First-principles data

ruthenium [No. 194], Zn substituting for Ru at the (10-12) coherent twin boundary | r2SCAN | q_Bader(Zn), tighter site in the fault plane: 0.27 e | shortest Zn–neighbor bond length on the tighter site in the fault plane: 2.542 Å | Bader charge of Zn far from the fault: 0.32 e | shortest bond length of Zn in the bulk-like region away from the fault: 2.664 Å | relaxation volume at a bulk-like site far from the fault plane: 0.3 Å3
bare, unpassivated amorphous InGaZnO4, surface Zn atom (bonded to 3 O, and to O of the adsorbate; 1.6 Å below the adsorbate-free surface's top heavy atom) beside intact adsorbed acetic acid, adsorbed at a surface density of 0.86 × 10¹⁴ per cm² | r2SCAN on r2SCAN+rVV10 geometries (remark: one small patch, and a learned potential made the glass; at best metastable, as a reacted form is lower) | atoms-in-molecules (AIM) charge on Zn in the ground state: 1.32 e | Zn Bader charge (core-hole state, incl. hole charge): 1.92 e
wurtzite zinc oxide, missing O atom, charge +2, atom: Zn with 3 O at 1.89 to 1.90 Å, 2.4 Å from the defect | r2SCAN | QTAIM atomic charge of Zn in the ground state: 1.20 e | Bader charge difference Δq of Zn (defective minus pristine crystal): -0.07 e
nickel monoaluminide [No. 221], vacancy-assisted Zn migration, substituting for Al, as a complex with a vacant Al site | r2SCAN | net atomic charge of Zn from Bader analysis, lowest-energy state: 0.08 e | magnetic moment of Zn in the lowest-energy state: 0.0 Bohr magnetons | ΔV_rel (ground state): -7.0 Å3 | minimum Zn-Ni distance in the ground state: 2.50 Å | minimum Zn-Al distance in the ground state: 2.75 Å
interstitial Zn in amorphous Al2O3, charge state 0, averaged over the lowest-energy site in each cell | r2SCAN (remark: a learned potential made the glass) | Bader charge of Zn: 0.11 e | M_tot: 0 Bohr magnetons
Zn_W substitutional defect in amorphous W2N, unweighted average over sites | r2SCAN (remark: a learned potential made the glass) | Bader charge of Zn: -0.06 e | Bader volume of Zn: 12.7 Å3 | atomic magnetic moment of Zn: 0.0 Bohr magnetons | shortest Zn–X distance (X = any atom): 2.47 Å
interstitial Zn in H-free amorphous SiOC at 9% C, charge state +2, averaged over the lowest-energy site in each cell | r2SCAN (remark: the glass is a bond-switching model) | Bader charge of Zn: 1.43 e | M_tot: 0 Bohr magnetons
MoSi2 [I4/mmm], Zn migration by the vacancy mechanism, on Si's site, paired with a vacancy of Si | r2SCAN | QB(Zn, TS) from Bader charge analysis: 0.07 e | local magnetic moment on Zn in the transition state: 0.0 Bohr magnetons | defect relaxation volume in the saddle-point configuration: 1.9 Å3 | closest Zn-Si contact in the saddle-point configuration: 2.43 Å | closest Zn-Mo contact in the saddle-point configuration: 2.66 Å
extra Zn atom in porous OSG (SiCOH) with CH3:Si = 2:3, charge state +2, averaged over the lowest-energy site in each cell | r2SCAN (remark: the glass is a bond-switching model) | Bader charge of Zn: 1.39 e | M_tot: 0 Bohr magnetons
an extra Zn atom in phosphosilicate glass with one P to eight Si, charge 0, mean over cells | r2SCAN (remark: the glass is a bond-switching model; an electronic state is unsure) | QTAIM charge of Zn at the transition state of migration: 0.57 e | M_tot at the migration TS: 0 Bohr magnetons | distance between Zn and the closest neighboring atom in the activated state of migration: 2.20 Å | glass strain energy at the top of the migration barrier: 2.58 eV
zinc selenide [No. 216] | r2SCAN | Bader charge of Zn (on the site beside 4 Se): 0.82 e | Bader charge of Se (on the site beside 4 Zn): -0.82 e
rutile titanium dioxide, Zn-on-Ti substitution, charge 0, atom: Zn with 5 O at 1.97 to 2.04 Å, part of the defect | r2SCAN | QTAIM atomic charge of Zn in the ground state: 1.42 e
single Zn atom on free-standing graphene with a six-atom vacancy (one ring removed) whose 6 edge atoms are each terminated by one F, relaxed adsorption geometry | r2SCAN+rVV10 | Bader charge of Zn: 0.03 e | atomic moment of zinc by Hirshfeld analysis: 0.00 Bohr magnetons | M_tot: 0 Bohr magnetons | shortest Zn-F distance: 3.35 Å
w-aluminum nitride, Zn-on-Al substitution complexed with the H interstitial, charge 0, atom: Zn with 1 H at 1.78 Å and 4 N at 1.94 to 2.43 Å, part of the defect | r2SCAN | QTAIM atomic charge of Zn in the ground state: 1.01 e
gallium arsenide [No. 216], Zn_Ga at the (110) APB, after in-plane rigid-body translation from the ideal configuration, in the -1 charge state | r2SCAN (VASP) | Q_Bader(Zn), site nearest the fault plane: 0.4 e | minimum Zn–Ga separation for the site nearest the fault plane: 2.362 Å | off-center displacement of Zn at the site closest to the fault plane: 0.06 Å | Bader charge of Zn far from the fault: 0.5 e | minimum Zn–As distance far from the fault plane: 2.432 Å | off-site shift Δr(Zn) at a site remote from the fault: 0.01 Å
extra Zn atom in OSG (SiCOH) in which one quarter of the bridges are CH2, net charge 0, mean of the cells | r2SCAN (remark: the glass is a bond-switching model) | q_Bader(Zn) at the starting point of migration: 0.86 e | M_tot (initial state of migration): 0 Bohr magnetons | minimum Zn–neighbour separation at the beginning of the migration path: 1.51 Å | E_strain of the glass (initial state of migration): 4.81 eV